Computed values

r2SCAN run on CuAlTi2O6 in R3 finished: lattice constant a = 5.014 Å, lattice constant c = 13.47 Å, density = 4.795 g/cm³, mean distance to the nearest neighbour = 1.898 Å, shortest distance from Al to its first shell of neighbours = 1.891 Å, longest distance from Al to its first shell of neighbours = 1.969 Å
PBE run on NaSb2NbO6 in P4mm finished: mean electron mass = 0.59 electron masses
PBE run on L12 Ni3Ge in Pm-3m, under an applied pressure of 6 GPa (remark: doubtful) finished: density of states within about 0.2 eV of the Fermi level = 0.467 states/eV per atom
vdW-DF-cx run on WMo in Cmmm, (100) in-plane biaxial strain of +1% finished: density of states at the Fermi level = 0.527 states/eV per atom, mean Fermi velocity = 8.028 10⁵ m/s